Compound & Symmetry & Case & Functional & Remark & Result \\
\hline
Mg$_3$WO$_6$(010) surface & P2$_1$/c, monoclinic & 10.6 Å film & PET-OMat-S+D3(BJ) (machine-learned potential) & - & surface energy 1.63 J/m² \\
Ti$_4$N & Pm$\bar{3}$m, cubic & - & HSE06 & - & density of states within about 0.4 eV of the Fermi level 0.719 states/eV per atom; shear modulus (Hill average) 95.34 GPa; Young's modulus (Hill average) 242.1 GPa; elastic constant C11 288.9 GPa; elastic constant C12 118.1 GPa; elastic constant C44 102.6 GPa \\
La$_8$GeTe$_4$S$_3$ & R$\bar{3}$m, rhombohedral & Va$_\text{Te}^{0}$ (site 2 of 2), 32-atom cell, from the pure elements & PBEsol & - & formation energy 4.01 eV \\
TiNiSb & F-43m & (110) surface, 6.2 Å film & HISS & doubtful: it includes the strain energy of another functional's geometry & surface energy 1.37 J/m² \\
GeS & - & Va$_\text{Ge}^{0}$ in a sheet, 32-atom cell & PBEsol & doubtful & ionization energy 6.17 eV \\
Hf3Ti2N5 & I4/mmm & (110) surface, 8.8 Å film & r²SCAN+SOC & - & surface energy 1.59 J/m² \\
B$_4$P$_2$AsSb & Cm, monoclinic & - & PET-MAD-S 1.6 (machine-learned potential) & - & shear modulus (Hill average) 123.7 GPa; Young's modulus (Hill average) 287.9 GPa; Poisson's ratio (Hill average) 0.164; Vickers hardness (empirical estimate) 18.67 GPa; longitudinal speed of sound in a polycrystal 8.169 km/s; transverse speed of sound in a polycrystal 5.179 km/s \\
MgCdS2 & Pna21 & (100) surface, 10.6 Å film & SCAN & doubtful: it includes the strain energy of another functional's geometry & surface energy 0.53 J/m² \\
Nb$_3$VIr$_4$ & I4/mmm, tetragonal & - & PET-OMAD-S (machine-learned potential) & - & formation energy -0.49 eV per atom \\
Nb$_2$Sn & I4/mmm, tetragonal & - & r²SCAN+D3(BJ)-ATM+SOC & - & density of states within about 0.4 eV of the Fermi level 0.489 states/eV per atom \\
Hf$_5$Ti$_5$Ge$_6$ & Amm2, orthorhombic & Va$_\text{Hf}^{0}$ (next to 5 Ge, 5 Hf and 5 Ti), 32-atom cell & r2SCAN & - & mean outward shift of the defect site's first shell of neighbours -0.019 Å; largest shift of a host atom 0.104 Å \\
Cu$_3$SbTe$_4$(100) surface & I$\bar{4}$2m, tetragonal & 15.1 Å film & r2SCAN & - & mean distance to the nearest neighbour 2.564 Å; distance between the film's outermost nuclei 14.90 Å; shortest distance between two atoms 2.482 Å \\
ZrCu$_2$Ga & Fm$\bar{3}$m, cubic & - & rev-vdW-DF2 & - & density of states within about 0.2 eV of the Fermi level 0.293 states/eV per atom; mean Fermi velocity 7.592 10⁵ m/s \\
Na$_4$FeO$_3$ & Cc, monoclinic & - & HSE06 & - & calculated widest gap near the Fermi level 1.811 eV; calculated gap between filled and empty levels 1.811 eV; largest spin moment on one atom 3.568 μB \\
SnGeSi$_4$ & I$\bar{4}$m2, tetragonal & - & HSE06 & - & electron effective mass 0.28 electron masses \\
W$_6$CoNi$_3$Al$_6$ & P$\bar{6}$, hexagonal & - & HSE06 & - & density of states within about 0.4 eV of the Fermi level 0.623 states/eV per atom \\
HfSi$_2$ & C2/c, monoclinic & Ga$_\text{Si}$ (next to 4 Hf and 4 Si), 1 in 20 & r2SCAN & - & substitution energy -0.12 eV \\
CsMgAgS$_2$ & Cmme, orthorhombic & - & HSE06 & - & volume 28.2 Å³ per atom \\
Ca$_2$HfO$_4$(100) surface & Pbam, orthorhombic & 5.7 Å film & r²SCAN+SOC & - & electron affinity 2.94 eV \\
CdSiN$_2$(010) surface & Pna2$_1$, orthorhombic & 10.0 Å film & SevenNet-0 (machine-learned potential) & - & surface energy 1.51 J/m² \\
Mg$_3$Pb$_5$S$_8$ & Amm2, orthorhombic & Va$_\text{S}^{0}$ (site 2 of 6), 32-atom cell & HSE06 & - & calculated widest gap near the Fermi level 1.024 eV; calculated gap between filled and empty levels 1.024 eV \\
La$_3$Ni$_4$Ga$_2$ & C2/m, monoclinic & - & HSE06 & - & density of states within about 0.2 eV of the Fermi level 0.561 states/eV per atom \\
In6AlAs5Sb2 & P1 & - & r2SCAN & - & lattice constant a 4.364 Å; lattice constant b 7.570 Å; lattice constant c 13.06 Å \\
ScNb2B6 & P6/mmm & (10-10) surface, 18.6 Å film & LDA & doubtful: it includes the strain energy of another functional's geometry & surface energy 4.13 J/m² \\
Ni$_2$Ge & P6$_3$/mmc, hexagonal & Au$_\text{Ni}$ (14-fold site), 1 in 24 & r2SCAN & - & density of states within about 0.4 eV of the Fermi level 0.543 states/eV per atom \\
LiTlZnSe$_2$ & P3m1, trigonal & - & rVV10 & - & calculated widest gap near the Fermi level 0.455 eV; calculated gap between filled and empty levels 0.455 eV \\
Mg4Pt2PdAg & R-3m & neutral Pd vacancy, 32-atom cell, from the pure elements & PBEsol & - & formation energy 1.21 eV \\
BaAu$_2$GaSi & P4/nmm, tetragonal & - & r2SCAN & - & lattice constant a 4.573 Å; lattice constant c 10.47 Å \\
Cs$_2$WClBr$_5$ & I4mm, tetragonal & W$_\text{i}^{0}$, 36-atom cell & rev-vdW-DF2 & - & density of states within about 0.4 eV of the Fermi level 0.750 states/eV per atom \\
Ti$_2$V$_4$Pd$_3$ & Fmm2, orthorhombic & - & r2SCAN & - & density of states within about 0.4 eV of the Fermi level 1.318 states/eV per atom; energy of mixing from Ti2Pd and V2Pd in the I4/mmm structure 24.03 meV/atom \\
Sc$_3$Fe$_8$Ga & Cm, monoclinic & Os$_\text{Fe}$ (site 1 of 4), 1 in 24 & r2SCAN & - & substitution energy -0.28 eV \\
LiBC$_2$O$_4$F$_2$ & Cmcm, orthorhombic & Cl$_\text{O}$ (site 1 of 2), 1 in 16 & HSE06 & - & calculated widest gap near the Fermi level 3.063 eV; calculated gap between filled and empty levels 2.306 eV; net spin moment of the cell 1 μB; largest spin moment on one atom 0.195 μB \\